DFT results

crystal; system; theory; remark; Δz_max of the film's O beyond its outermost cations [Å]
a shorted capacitor of polar (Pca21) Hf0.5Zr0.5O2 (001) between Ta-ended TaN(111) electrodes; 8 cation planes thick, ordered alloy, rock-salt TaN strained to fit the film, abrupt single-domain model, polarization counted from cubic fluorite, with 1/2 O added and 1/2 H added for each outermost cation at its top interface, polarized away from the top interface, at the interface that the polarization points away from; r2SCAN+rVV10; "not checked against measurements; an electrode reconstructed"; 1.79